DFT results

r²SCAN+rVV10 predicts that polar o-HfO₂ (010) (bulk Pmn2_1, free-standing slab, 6 cation layers) (hkl in the 3.4 × 5.1 × 3.8 Å cell setting, 2 H₂O/26 Å² adsorbed on each face) (remark: not checked against measurements) has a ⟨dM–O⟩ for surface μ_2-O of 1.98 Å, a ⟨q_Bader⟩ of surface O_2c of -1.24 e, a ⟨dM–O⟩ for surface μ_4-O of 2.21 Å, a ⟨q_Bader⟩ of surface O_4c of -1.35 e, an average bond length d_avg between surface OH and its 2 coordinating cations of 2.24 Å and an average Bader charge of surface OH bonded to 2 cations of -0.69 e.
r²SCAN+rVV10 gives a free-standing Hf₀.₅Zr₀.₅O₂ slab (parent phase: polar orthorhombic Pca21, orientation: (011), cation layers: 8) ([001] polar axis, alternating Hf/Zr cation planes, OH⁻ adsorption on the positive face and H⁺ adsorption on the negative face, 3 of each per 75 Å² (1×2) cell) (remark: not checked against measurements; it may have no barrier to the lower form; only metastable) an average metal–oxygen bond distance for O bonded to 2 cations at the negatively poled surface of 2.03 Å, a ⟨q_Bader⟩ of O bound to 2 cations at the P− face of -1.32 e, an average metal–oxygen bond distance for O bonded to 3 cations at the negatively poled surface of 2.11 Å, an average cation–OH bond length for 1-fold coordinated OH on the negative polar surface of 2.04 Å and an average net Bader charge of 1-fold cation-coordinated OH at the negative polar surface of -0.66 e.